DFT results

compound, symmetry, case, theory, remark, result, experimental value
Ba₂Cu₂Ga(110), Immm, -, PBEsol, -, work function 2.02 eV, -
MoPt₃, C2/m, -, r2SCAN, -, modulus of rigidity 122 GPa; Young modulus 319 GPa, -
Ti₆CN₅, C2/m, -, r2SCAN, -, volume per atom 9.6 A^3/atom, -
BN, P63/mmc, -, r2SCAN, -, heat of formation -1.38 eV per atom, "formation enthalpy = -254.4 kJ/mol (hexagonal, 298 K)"
NiPd₁₅BeBi₇, P1, -, r2SCAN, with spin-orbit coupling, decomposition energy ΔEd (compound minus competing phases) 85 meV/atom, -
smithsonite (zinc(II) carbonate), R-3c, (10-14)-oriented surface, band alignment in G0W0 (on r2SCAN's bands), -, "E_vac − E_VBM (G0W0, lowest-energy surface) 9.07 eV; E_vac − E_CBM (G0W0, most stable face) 2.11 eV", -
Li₇Zn₄GaN₆, C222, N vacancy, the study of a defect in HSE06 (with r2SCAN's lattice and size correction), -, depth of the deepest anion vacancy level from the nearest band edge (HSE06) 0.33 eV, -
ZnAlSbTe, R3m, -, HSE06+D3, -, calculated band gap 2.16 eV, -
Ca₇CuMg₁₆F₄₈(010), C2/m, -, r2SCAN, may be polar, surface energy 0.74 J m⁻², -
Ca3Lu2Ge5, Pnma, (010) surface, r2SCAN, -, work function 3.42 eV, -
Hf₆Pd₈Al₃Sn₃, P-4m2, -, r2SCAN, -, heat of formation -0.76 eV per atom, -
PoO(TeO₃), Ima2, -, r2SCAN+rVV10, -, volume per atom 16.0 A^3/atom, -